Task: estimate the the Boltzmann equation for a metal (on r2SCAN's electron-phonon coupling, with PBEsol's spin-orbit correction) result for B<sub>8</sub>Hf<sub>3</sub>Mg (P6/mmm) (spin-orbit: if heavy).
Answer: resistivity due to electron-phonon scattering at room temperature 7.60 uOhm cm, phonon-limited resistivity at room temperature along the most conductive direction (r2SCAN, with any spin-orbit correction) 7.57 uOhm cm, resistivity anisotropy ρ<sub>max</sub>/ρ<sub>min</sub> (r2SCAN, with any spin-orbit correction) 1.01, r2SCAN electron mean free path at room temperature, including any spin-orbit correction 36.2 nm, electron transport relaxation time τ<sub>tr</sub> at room temperature (Drude model, r2SCAN, incl. any SOC correction) 40.0 fs and r2SCAN square-wire resistivity ρ (w = 8 nm, T = 300 K, any SOC correction included) 32.8 uOhm cm

Q: What does phonons alone in r2SCAN, at 300 K give for Sc2ZrN3 (Immm) (spin-orbit: if heavy)?
A: The resistivity due to electron-phonon scattering at room temperature is 11.18 uOhm cm and the r2SCAN electron mean free path at room temperature, including any spin-orbit correction is 12.9 nm.

Q: What does phonons alone in PBEsol, with the spins held in order, at 300 K give for L10 iron palladium (P4/mmm)?
A: The resistivity due to electron-phonon scattering at room temperature is 2.29 uOhm cm and the phonon-limited electron mean free path at room temperature is 71.3 nm.

Q: What does phonons alone in PBEsol, with the spins held in order, at 300 K give for Co<sub>7</sub>Fe (P-6m2)?
A: The resistivity due to electron-phonon scattering at room temperature is 4.10 uOhm cm and the phonon-limited electron mean free path at room temperature is 39.3 nm.